First-principles data

Within HSE06 on r2SCAN+rVV10 geometries, polar orthorhombic (Pca21) Hf₀.₅Zr₀.₅O₂ with Sc on 6.25% of the cation sites and compensating vacancies on 1.56% of the O sites ((001) film, εxx = εyy = +1%, single SQS cell (Hf₁₅Zr₁₅Sc₂O₆₃)) (remark: not checked against measurements) is found to have a calculated band gap (counting any defect levels) of 5.01 eV.

cubic zinc-blende Ga₀.₇₅Sc₀.₂₅N with 2.08% of the cations substituted by La (stress-free, Ga₃₅Sc₁₂LaN₄₈ SQS supercell, one configuration) was studied in HSE06 on r2SCAN+rVV10 geometries (remark: not checked against measurements), where its highest filled level relative to the wurtzite phase's (aligned at the anions) equals 0.10 eV and its lowest empty level relative to the wurtzite phase's (aligned at the anions) equals -0.22 eV.

Within DFT (r2SCAN), N occupying the oxygen site in amorphous 1:4:1 In-Ga-Zn oxide (charge +1, as N bonded to an O, with O bonded to Ga at 1.92 Å, Zn at 2.50 Å, and N bonded to Ga at 1.88 Å, Zn at 1.92 Å, Ga at 1.99 Å) (remark: a learned potential made the glass) is found to have a O-N bond length of 1.501 Å, a highest harmonic wavenumber of the defect's atoms, with the host held of 836 cm-1, a Bader charge of that O of -0.87 e and a Bader charge of that N of -0.94 e.

Within B3LYP-D4/C-PCM, the reaction of the F⁻ anion with the silicon nitride model compound Si(NHSiH₃)(NH₂)₂-NHSiH₃ to break the Si–N bond under aqueous conditions (microsolvated by 3 extra waters, 1 mol/L etchant, associative route) (remark: this method missed its lab check; ωB97M-V's Si-N barriers are far below those from measured etch rates) is found to have a Gibbs energy rise at 25 °C (between the two points that set ωB97M-V's barrier) of 93.5 kJ/mol.

Within r2SCAN with HSE06 band edges, a Pt substitutional on Ti (Pt_Ti) in anatase titanium dioxide [I4₁/amd, tetragonal] (remark: a charge may not be stable) is found to have a zero phonon line (electron capture at charge +1) of 2.33 eV, a relaxation energy (electron capture at charge +1) of 0.56 eV, a mean phonon energy (electron capture at charge +1) of 86 meV, a lower bound on the Huang Rhys factor (electron capture at charge +1) of 6.5, a classical barrier to nonradiative capture (electron capture at charge +1) of 1.41 eV and an emission width at 300 K (electron capture at charge +1) of 0.54 eV.

Within LDA on r2SCAN+rVV10 geometries, an unsupported (100) nanosheet of 8 cation layers taken from cubic rock-salt MgO (Fm-3m) (εxx = εyy = +2%, clean slab) (remark: not checked against measurements) is found to have a surface energy (mean of both faces, relative to the equally strained crystal) of 1.29 J/m2, an energy relative to the bulk rock salt (Fm-3m) phase without strain of 208 meV per cation, an energy of the equally strained crystal that it was cut from relative to the bulk rock salt (Fm-3m) phase without strain of 24.4 meV per cation and a magnitude of the difference between its faces' vacuum levels of 0.00 eV.

A Zn atom (bonded to 4 O; 3.95 Å from the defect) at an O vacancy (charge 0; the missing O was bonded to 2 In, 1 Ga and 1 Zn; nearest metals Ga at 1.5 Å, Zn at 1.8 Å, In at 2.0 Å, In at 2.5 Å and Zn at 3.3 Å) in amorphous InGaZnO₄ generated with a cooling rate of 3 K/ps was studied in DFT (r2SCAN) (remark: such values missed their lab check; a learned potential made the glass), where its quadrupole coupling C_Q of ⁶⁷Zn equals -16.7 MHz and its field-gradient asymmetry η equals 0.24.

Cu4 cluster adsorbed on monolayer WSe₂ (minimum-energy piled-up or vertical arrangement) was studied in r2SCAN+rVV10, where its shortest Cu-Cu distance within the cluster equals 2.24 Å, its shortest distance to a surface Se atom equals 2.27 Å, its net Bader charge on the cluster equals 0.26 e, its net Hirshfeld spin moment on the cluster equals 0.0 μB and its adhesion energy against the free cluster frozen in this shape (positive if bound) equals 2.29 eV.

A Ga atom (bonded to 4 O; 3.34 Å from the defect) at interstitial H (charge -1; as a hydroxyl; nearest metals Ga at 2.6 Å, In at 2.6 Å, In at 2.6 Å, In at 2.7 Å and In at 3.2 Å) in a-In-Ga-O (cation ratio In:Ga = 1:1) was studied in LAK on r2SCAN geometries (remark: such values missed their lab check; a learned potential made the glass; it may ionize in a larger cell; metals trap two of the electrons, and in HSE06 such forms are almost never as stable as charge +1), where its quadrupole coupling C_Q of ⁷¹Ga equals -20.5 MHz.

the dissociation of adsorbed CH₂CH₂OH into adsorbed CH₂CHOH and H on Co(0001) was studied in rev-vdW-DF2 (remark: this method missed its lab check), where its activation barrier from the adsorbed reactant equals 0.36 eV.

Within DFT (r2SCAN), an O atom (bonded to 1 In, 1 Ga and 1 Zn; 2.91 Å from the defect) at interstitial H (charge -1; as H on metal; nearest metals In at 1.8 Å, In at 2.2 Å, Ga at 2.9 Å, In at 3.0 Å and Zn at 3.7 Å) in amorphous phase of In-Ga-Zn-O with 3:1:1 cation stoichiometry (remark: such values missed their lab check; a learned potential made the glass; usually not the lowest form at this charge; includes a lasting rearrangement of the glass; the sign means little, as η is near 1) is found to have a quadrupole coupling C_Q of ¹⁷O of 4.34 MHz and a field-gradient asymmetry η of 0.91.

P at the Ir(111)/TaN(0001) coincidence interface with Ta-terminated WC-type TaN (solute coverage 1 atom per 1.02 nm², 16:13 coincidence cell, 13.9° rotation, TaN strained 2.7% and 2.7%) was studied in DFT-PBEsol (remark: not checked against measurements; an idealized interface, with no sites tried inside the TaN), where its segregation energy from a substitutional site in bulk Ir (negative if bound) (most stable site) equals -1.15 eV.

Substitutional Ga on the Si site at the C core of the basal 30° Shockley partial dislocation in silicon carbide (SiC) [P6₃mc, hexagonal] (4H polytype, Burgers vector 1/3⟨1-100⟩, line along ⟨11-20⟩, glide plane (0001), core structure: glide set, with its core atoms paired along the line, one defect per 12.3 Å of line) was studied in dielectric-dependent r2SCAN hybrid on r2SCAN geometries (remark: the same calculation in r2SCAN missed its lab check in Si), where its binding energy to the dislocation (positive if they attract, charge -1) equals 0.42 eV.

Within rev-vdW-DF2 on r2SCAN+rVV10 geometries, the reaction Si-O + CH3OH → Si-OCH3 + H-O of one molecule with one Si-O bond in SiO₂ (amorphous) (mean of representative bonds, n = 3) (remark: the same calculation in r2SCAN+rVV10 missed its lab check on reaction energies; a learned potential made the glass) is found to have a reaction energy (from the free gas and the empty glass, negative if favourable) of 0.53 eV.

Within RPBE on rescaled r2SCAN geometries, a freestanding 0.43-nm-thick (112)-oriented thin film of tantalum phosphide (TaP) [I4₁md, tetragonal] (4 atomic planes, top and bottom surfaces differ, upper one terminated by Ta) is found to have a density of states at the Fermi level of 0.0829 states/(eV atom).

Within PBE0-D3(BJ)//ωB97X-D3(BJ), dissociative electron attachment to gas-phase TaCl(NH₂) yielding Cl⁻ and Ta(NH₂) (remark: not checked against measurements; a ground state's spin is unsure) is found to have a thermochemical threshold energy at 0 K of 1.48 eV.

a threefold-coordinated Ga with a dangling bond, bonded to two As and one O, near the interface of Al₂O₃ on the cation-terminated In₀.₅Ga₀.₅As(001) surface (0.5 Å into the In0.5Ga0.5As from interface 2, the lower cation-terminated (001) face of In0.5Ga0.5As against Al2O3, total charge 0, reaction: Ga-H + H′2 → Ga-H′ + HH′) was studied in r2SCAN+rVV10 (remark: one path at one site in one model; not checked against measurements), where its energy of the transition state relative to the neutral passivated site alone and H2 in the gas equals 0.79 eV and its energy of the final state relative to the neutral passivated site alone and H2 in the gas equals 0.07 eV.

Within r2SCAN-D4/SMD//B3LYP-D4 with 12 explicit outer waters, the aqueous-phase deprotonation reaction [Ru(HO₂)(H₂O)₅]²⁺ → [Ru(HO₂)(OH)(H₂O)₄]⁺ + H⁺ (ligand, in any protonation state: peroxide) (remark: the same calculation in ωB97M-V/SMD missed its lab check; the method's mean absolute error on like measurements is 2.6 log units) is found to have a pKa at 25 °C of 2.4.

gaseous Si(nPr)(OMe)2 (name: dimethoxo(propyl)silicon) was studied in CCSD(T)//ωB97X-D3(BJ) (remark: not checked against measurements), where its vertical ionization energy equals 7.12 eV, its adiabatic ionization energy equals 5.77 eV, its vertical electron affinity equals 0.45 eV, its adiabatic electron affinity equals 1.23 eV and its anion vertical detachment energy equals 1.97 eV.

Within optB88-vdW//rev-vdW-DF2, adsorbed AlCl on the (0001) surface of ruthenium (surface cell area 1.02 nm²) (remark: not checked against measurements; at best metastable in rev-vdW-DF2; a forced packing, past saturation) is found to have a mean adsorption energy per adsorbate (negative if bound) (13.8 per nm²) of -1.92 eV.

Ru at an interstitial site (Ruᵢ) in silicon (Si) (charge +1, spin 1/2, about D2d symmetry, nucleus: Ru with 10 Si at 2.44 to 2.77 Å, part of the defect and with the most spin) was studied in hybrid DFT (HSE06) (remark: not checked against measurements), where its quadrupole coupling eQVzz/h of ¹⁰¹Ru equals -81.7 MHz and its field-gradient asymmetry η equals 0.00.

Within PBEsol + Boltzmann transport with a constant mean free path, LaB2C2 [P4/mbm] (r2SCAN structure) (remark: the same calculation in r2SCAN missed its lab check) is found to have an ordinary weak-field Hall coefficient at 295 K (negative if electron-like) (field along a) of -2.85 ×10⁻¹⁰ m³/C, an ordinary weak-field Hall coefficient at 295 K (negative if electron-like) (field along c) of -3.12 ×10⁻¹⁰ m³/C and an ordinary weak-field Hall coefficient at 295 K (negative if electron-like) (averaged over directions) of -2.94 ×10⁻¹⁰ m³/C.

charge-compensated Y-doped tetragonal ZrO₂ (P42/nmc) with Y on 6.25% of cation sites and vacancies on 1.56% of O sites (epitaxial constraint: polar phase (001), biaxial strain -1%, orientation of lowest energy for this phase, 1 SQS, Zr₃₀Y₂O₆₃) was studied in r2SCAN+rVV10, where its mean Bader charge of Y equals 2.26 e, its mean Bader charge of Zr equals 2.69 e and its mean Bader charge of O equals -1.35 e.

Within rev-vdW-DF2, the reaction MoCpN(CO)* → MoCpN* + CO* on Mo(110) (remark: this method missed its lab check) is found to have an activation barrier from the adsorbed reactant of 0.82 eV.

Within DFT (r2SCAN), a twin boundary on the (312) plane of MnP-type NiSi (remark: a lower structure may exist) is found to have a shortest Ni-Ni distance of 2.41 Å, a shortest Ni-Si distance of 2.20 Å and a shortest Si-Si distance of 2.51 Å.

Within DFT (r2SCAN), Pd at an interstitial site (Pdᵢ) in sinoite (disilicon dinitride oxide) (remark: this charge state isn't settled) is found to have a distance from the Pd atom to its nearest neighbour, N (charge +2) of 2.12 Å.

Within DD-PBE0, F on O's site in amorphous In-Zn oxide (In:Zn = 2:1) (at an O site originally bonded to Zn at 1.90 Å, In at 2.05 Å, In at 2.08 Å) (remark: a learned potential made the glass; not checked against measurements; one site in one model; the ion has left its site, so it's more like an interstitial near a neutral vacancy; includes a lasting rearrangement of the glass) is found to have a transition level below conduction band (+1/-1) of -0.62 eV.

Within r2SCAN+rVV10 on r2SCAN geometries, the recoil ejection of F from the surface of bare TiN(100) + 22.4 F/nm² (T = 0 K, cell area A = 0.71 nm², outward recoil ⊥ surface, outermost F bound to 1 surface Ti) (remark: not checked against measurements) is found to have a frozen-atom removal energy (to take neutral F far away with every atom frozen) of 5.42 eV.

zinc blende Al0.67Sc0.33N with Ti on 2.08% of the cation sites and C on 2.08% of the anion sites (stress-free, one quasi-random Al31Sc16TiCN47 cell) was studied in DFT-PBEsol (remark: not checked against measurements), where its energy relative to the wurtzite phase equals 103.9 meV per formula unit.

rupture of the Si–O linkage of Si(OH)₂F-OSi(OH)₃ (a molecular model of SiO₂) on attack by HF together with HCl in water (3 extra explicit H2O, [preassociated etchant] = 1 M, associative mechanism) was studied in r2SCAN-D4/SMD//B3LYP-D4 (remark: this method missed its lab check), where its Gibbs energy of the reactant complex relative to the separated reactants (25 °C) equals 5.3 kJ/mol, its Gibbs energy of the first transition state relative to the separated reactants (Si-F forms and H transfer, 25 °C) equals 33.2 kJ/mol, its Gibbs energy of the first intermediate relative to the separated reactants (adduct, 25 °C) equals 20.1 kJ/mol, its Gibbs energy of the second intermediate relative to the separated reactants (adduct, 25 °C) equals 18.7 kJ/mol, its Gibbs energy of the third transition state relative to the separated reactants (Si-O breaks, 25 °C) equals 29.1 kJ/mol and its Gibbs energy of the product complex relative to the separated reactants (25 °C) equals 1.3 kJ/mol.

Within HSE06-D3(BJ)//r2SCAN+rVV10, MoCl5 adsorbed on amorphous HfO₂ with 6.7×10¹⁴ OH/cm² (1.19 nm² supercell) (remark: not checked against measurements; includes a rearrangement of the surface; one patch of a glass that a learned potential made) is found to have a molecular adsorption energy (negative if bound) of -3.10 eV.

Within r2SCAN+rVV10, a freestanding (100)-oriented antipolar Pbca ZrO₂ thin film with a thickness of 5 cation layers (Miller indices referred to a 10.1 × 5.3 × 5.1 Å cell, clean surface) (remark: not checked against measurements; it may have no barrier to the lower form; only metastable; the k-mesh can miss a band edge) is found to have an ionisation energy (face with the higher vacuum level) of 7.39 eV, an ionisation energy (face with the lower vacuum level) of 7.32 eV, an electron affinity (face with the higher vacuum level) of 3.60 eV, an electron affinity (face with the lower vacuum level) of 3.53 eV and a calculated band gap (counting any surface states) of 3.79 eV.